Computed values

When a Nb adatom on Cu(110) is calculated with RPBE (remark: the same calculation in r2SCAN+rVV10 missed its lab check on metal adatoms; the adatom is metastable, as it's lower once it enters or rearranges the surface; functionals disagree on its spin), the energy change on adsorbing an isolated atom on the surface (negative if bound) is -3.786 eV.